Simulation summary

At the r2SCAN level, orthorhombic MoNi5 (Cmmm) shows a cell volume per atom of 11.2 Å³/atom.
According to AM05, cubic Hf3TiN (Pm-3m) has a cell volume per atom of 17.1 Å³/atom.
According to r2SCAN, rhombohedral YNiCuZn (R3m) has a cell volume per atom of 16.9 Å³/atom.
At the HISS level, PbSrHfS4 (Cmmm) shows a cell volume per atom of 25.5 Å³/atom.
At the r2SCAN level, orthorhombic KTlCdSiS4 (I222) shows a cell volume per atom of 24.5 Å³/atom.
At the HSE06 level, orthorhombic Fr3KCl4 (Cmmm) shows a cell volume per atom of 42.8 Å³/atom.
According to EAM (force field), Pd20Ag3Au (I4/mmm) has a cell volume per atom of 15.1 Å³/atom.
At the MACE-MPA-0 (machine-learned potential) level, orthorhombic GaTaO4 (Pbcn) shows a cell volume per atom of 10.9 Å³/atom.